We ran rev-vdW-DF2 on SiH2F adsorbed on Ir(111) and found that its minimum adsorbate–surface Si–Ir distance is 2.37 Å, its length of the F–Si bond in the adsorbed state is 1.63 Å and its length of the Si–H bond in the adsorbed state is 1.50 Å.